La<sub>2</sub>Rh<sub>5</sub>B<sub>4</sub> (No. 69), Co substituting for Rh (Co<sub>Rh</sub>) (site 1 of 3), 1 out of 15 | r²SCAN | N(E) within ~0.4 eV of E<sub>F</sub> 0.342 states/eV per atom
Co2Ni2Cu, (10-10) film, about 8 Å thick (on the ordered crystal's own axes), with Pd for the outermost Ni | r²SCAN | N(E) within ~0.2 eV of E<sub>F</sub> 0.762 states/eV per atom | degree of spin polarisation around E<sub>F</sub> -61.96 % | largest on-site spin moment 2.129 Bohr magnetons
NbRhPtPd (No. 119) | v2-sregTM | N(E) within ~0.4 eV of E<sub>F</sub> 0.684 states/eV per atom
Zr<sub>3</sub>O (No. 167), Se substituting for O (Se<sub>O</sub>), 1 out of 8 | HSE06 (remark: doubtful: it includes the strain energy of another functional's geometry) | ΔE<sub>sub</sub> 4.62 eV
Al<sub>2</sub>V<sub>2</sub>O<sub>7</sub> (No. 15) | r2SCAN50 | calculated highest occupied to lowest unoccupied eigenvalue gap 6.800 eV | largest on-site spin moment 0.838 Bohr magnetons
Al2TeSSe (Cc) | r²SCAN (remark: doubtful) | electron band mass 0.48 m_0
Hf<sub>6</sub>GaBi<sub>2</sub> (No. 189) | HSE06 | N(E) within ~0.4 eV of E<sub>F</sub> 0.275 states/eV per atom
Sr<sub>2</sub>Zr<sub>3</sub>O<sub>8</sub> (No. 12), (110) face, 16.9 Å thick film | BEEF-vdW | CBM depth below vacuum 2.23 eV
CaCu<sub>2</sub>S<sub>2</sub> (No. 164), (11-20) face, 15.4 Å thick film | WC (remark: doubtful: it includes the strain energy of another functional's geometry) | surface formation energy 0.65 J/m2
CaYRh<sub>4</sub>Ge<sub>4</sub> (No. 123), Zr substituting for Y (Zr<sub>Y</sub>), 1 out of 4 | HSEsol | N(E) within ~0.4 eV of E<sub>F</sub> 0.285 states/eV per atom
ordered In<sub>0.5</sub>GaAl<sub>0.5</sub>O<sub>3</sub> (No. 15), (001) face, 7.8 Å thick film | HISS | CBM depth below vacuum 4.06 eV
ordered Sb<sub>2</sub>Se<sub>0.5</sub>Te<sub>2.5</sub>, 2D sheet | AM05 | CBM depth below vacuum 4.23 eV